Li3VS2Se2 in Cmm2
functional: vdW-DF2
volume per atom: 28 A^3/atom

Zr6AgGa in Pm-3
functional: WC
remark: doubtful: it includes the strain energy of another functional's geometry
formation energy: -0.2 eV per atom

AgAlS2 in R-3m, uniaxial strain ε = -1.2% along [1-100]
functional: DFT-HSE06
average transverse strain: 0.264 %

Ca6ZrS8 in Fm-3m
functional: DFT-r2SCAN
harmonic mean of the directional hole effective masses: 0.683 m0

HfTiCN in Pmn21
functional: DFT-HSE06
average DOS within approximately ±0.2 eV of the Fermi level: 0.198 states/eV per atom

TiCu3 in Fm-3m
functional: MACE-MPA-0 (machine-learned potential)
formation energy: -0.1 eV per atom

Sr2PdSe in R-3m, cell parameters taken from Ba2PdSe
functional: LDA+SOC
calculated Eg: 0.7 eV

BaCuIn5 in P4/mmm
functional: DFT-PBEsol
remark: without LO-TO splitting
maximum zone-center phonon frequency (no LO-TO splitting): 148 cm-1